rhombohedral NbO3Sr in R-3c, rhombohedral, neutral Nb vacancy defect, 40-atom supercell, referenced to the pure elements by r²SCAN -> formation energy E_f 1.70 eV
trigonal Cd3Hg3S5Te in P3m1, trigonal, neutral antisite Cd on the Hg sublattice (site 1 of 3), 36-atom supercell, referenced to the pure elements by r2SCAN+D3(BJ)-ATM+SOC (remark: doubtful: it includes the strain energy of another functional's geometry) -> formation energy E_f -1.09 eV
TiTe in I41md, neutral Te interstitial, 36-atom cell, Te-rich by AM05 (remark: doubtful: it includes the strain energy of another functional's geometry) -> formation energy E_f 4.37 eV
CaPdRuGe2 in I-4m2, neutral Ge interstitial, 25-atom cell, from the pure elements by PBEsol -> formation energy E_f 3.28 eV
trigonal sodium hexachloromolybdate(III) in P-31c, trigonal, neutral Cl vacancy defect, 40-atom supercell, referenced to the pure elements by BEEF-vdW (remark: doubtful: it includes the strain energy of another functional's geometry) -> formation energy E_f 3.44 eV
MgScZr2 in Pmm2, neutral Mg-on-Zr antisite (next to 4 Mg, 2 Sc and 6 Zr), 32-atom cell, from the pure elements by HSE06 (remark: doubtful: it includes the strain energy of another functional's geometry) -> formation energy E_f 0.32 eV
tetragonal AgInMg14 in P4/mmm, tetragonal, neutral interstitial N atom, 32-atom supercell, referenced to the pure elements by PET-OMat-S (machine-learned potential) -> formation energy E_f -1.39 eV
rhombohedral P3SZr4 in R-3m, rhombohedral, neutral S vacancy defect, 32-atom supercell, referenced to the pure elements by r²SCAN -> formation energy E_f 3.21 eV
monoclinic S2Se2VW in Pm, monoclinic, neutral S interstitial, 24-atom supercell, referenced to the pure elements by r²SCAN (remark: doubtful: it includes the strain energy of another functional's geometry) -> formation energy E_f 1.99 eV
monoclinic B4InSb5 in Cm, monoclinic, neutral B vacancy defect (site 1 of 2), 30-atom supercell, referenced to the pure elements by PBEsol -> formation energy E_f -0.75 eV
monoclinic Cd3SeTe3Zn in Pm, monoclinic, neutral Zn vacancy defect, 32-atom supercell, referenced to the pure elements by r²SCAN (remark: doubtful: it includes the strain energy of another functional's geometry) -> formation energy E_f 2.87 eV
tetragonal ordered Ba0.0625Sr0.9375 in P4/mmm, tetragonal, neutral Sr vacancy defect (site 1 of 7), strontium-rich, 32 atoms/cell by PBEsol -> formation energy E_f 1.08 eV
PbCdSn2Se4 in Pm, neutral Sn interstitial, 32-atom cell, from the pure elements by HSE06 (remark: doubtful: it includes the strain energy of another functional's geometry) -> formation energy E_f 1.29 eV
tetragonal BiLaO2Te in I4mm, tetragonal, neutral antisite Bi on the La sublattice, 25-atom supercell, referenced to the pure elements by MACE-MPA-0 (machine-learned potential) -> formation energy E_f 5.26 eV
VCrPd14 in P4/mmm, neutral Pd vacancy (site 5 of 5), 32-atom cell, from the pure elements by r²SCAN -> formation energy E_f 1.43 eV
orthorhombic strontium thioaluminate in Cccm, orthorhombic, neutral Al vacancy defect, 28-atom supercell, referenced to the pure elements by r²SCAN -> formation energy E_f 5.98 eV
GaAl2N2As in P1, neutral Al-on-As antisite (site 2 of 2), 24-atom cell, from the pure elements by r²SCAN -> formation energy E_f 3.23 eV
monoclinic Bi3SbY4 in P2/c, monoclinic, neutral Bi vacancy defect (site 1 of 3), 32-atom supercell, referenced to the pure elements by PBEsol -> formation energy E_f 2.86 eV
Ca3Cu2Zn2P4 in P-3m1, neutral Ca-on-Zn antisite, 44-atom cell, from the pure elements by r²SCAN -> formation energy E_f -0.12 eV
hexagonal AsAuSr in P-6m2, hexagonal, neutral antisite As on the Au sublattice, 24-atom supercell, referenced to the pure elements by rMS-RPBEl (remark: doubtful: it includes the strain energy of another functional's geometry) -> formation energy E_f 1.02 eV
rhombohedral CHf4N4Nb in R3m, rhombohedral, neutral interstitial H atom, 30-atom supercell, referenced to the pure elements by PBEsol (remark: doubtful: it relaxed to a cell whose proportions differ from the given one's by over 8%) -> formation energy E_f 1.40 eV
tetragonal HfPt6Sc in P4/mmm, tetragonal, neutral Pt vacancy defect (next to 2 Hf, 8 Pt and 2 Sc), 32-atom supercell, referenced to the pure elements by HSE06 (remark: doubtful: it includes the strain energy of another functional's geometry) -> formation energy E_f 2.38 eV
Mo6PtAl in P-4m2, neutral Pt vacancy, 32-atom cell, from the pure elements by r²SCAN -> formation energy E_f 3.53 eV
monoclinic Au4Bi2Ge in P21/m, monoclinic, neutral Ge interstitial, 28-atom supercell, referenced to the pure elements by r²SCAN (remark: doubtful: it includes the strain energy of another functional's geometry) -> formation energy E_f 1.06 eV